Simulation summary

HSE06 gives Ti_i in gallium nitride (GaN) (charge +3, spin 1/2, about Cs symmetry, nucleus: Ti with 6 N at 1.83 to 2.68 Å and 5 Ga at 2.46 to 2.58 Å, part of the defect and with the most spin) a ∫(ρ↑ − ρ↓) dV over the atom's Voronoi cell of 0.841 electrons, a site-projected net spin of s character (PAW sphere) of 0.006 electrons, a p contribution to the site's PAW-sphere spin magnetisation of 0.007 electrons and an integrated d spin density inside the atomic PAW sphere of 0.804 electrons.

HSE06 predicts that the Te_Si-v_Si associate in silicon (Si) (charge -1, spin 1/2, about Cs symmetry, nucleus: Si with 4 Si at 2.36 Å, 4.01 Å from the atom with the most spin, mean of 2 alike) has a ∫(ρ↑ − ρ↓) dV over the atom's Voronoi cell of 0.018 electrons, a site-projected net spin of s character (PAW sphere) of 0.002 electrons and a p contribution to the site's PAW-sphere spin magnetisation of 0.006 electrons.

HSE06 predicts that Cu_Si in alpha-quartz silica (space group P3_221) (charge 0, spin 3/2, about C2 symmetry, nucleus: Si with 4 O at 1.61 to 1.63 Å, 3.11 Å from the atom with the most spin, mean of 2 alike, the higher in isotropic coupling's size of 2 such) has a ∫(ρ↑ − ρ↓) dV over the atom's Voronoi cell of 0.004 electrons, a site-projected net spin of s character (PAW sphere) of -0.001 electrons and an integrated d spin density inside the atomic PAW sphere of 0.005 electrons.

DD-PBE0 on HSE06 geometries gives Cu_Hf in monoclinic hafnia (space group P2_1/c) (charge 0, spin 1/2, about C1 symmetry, nucleus: Hf with 7 O at 2.04 to 2.25 Å, 3.49 Å from the atom with the most spin) (remark: a lower, rearranged state exists) a ∫(ρ↑ − ρ↓) dV over the atom's Voronoi cell of -0.001 electrons.

HSE06 gives v_C in 3C-silicon carbide (space group F-43m) (3C polytype, charge +1, spin 1/2, about Cs symmetry, nucleus: Si with 4 C at 1.88 to 1.89 Å, 3.03 Å from the atom with the most spin, mean of 4 alike) a ∫(ρ↑ − ρ↓) dV over the atom's Voronoi cell of 0.009 electrons, a site-projected net spin of s character (PAW sphere) of 0.001 electrons, a p contribution to the site's PAW-sphere spin magnetisation of 0.003 electrons and an integrated d spin density inside the atomic PAW sphere of 0.002 electrons.

r2SCAN on HSE06 geometries gives v_As in gallium arsenide (GaAs) (charge 0, spin 1/2, about Cs symmetry, nucleus: Ga with 4 As at 2.45 to 2.46 Å, 4.13 Å from the atom with the most spin) (remark: this charge is never the stable one) a ∫(ρ↑ − ρ↓) dV over the atom's Voronoi cell of 0.023 electrons.

PBEsol on HSE06 geometries gives the O_i-O_i associate in corundum (aluminum oxide) (charge +1, spin 1/2, about C1 symmetry, nucleus: Al with 5 O at 1.77 to 2.11 Å, 2.48 Å from the atom with the most spin) a ∫(ρ↑ − ρ↓) dV over the atom's Voronoi cell of -0.001 electrons.

r2SCAN on HSE06 geometries gives Fe_Sn in rutile tin dioxide (space group P4_2/mnm) (charge 0, spin 2, about D2h symmetry, nucleus: Sn with 6 O at 2.05 to 2.11 Å, 3.16 Å from the atom with the most spin, mean of 2 alike) a ∫(ρ↑ − ρ↓) dV over the atom's Voronoi cell of 0.007 electrons.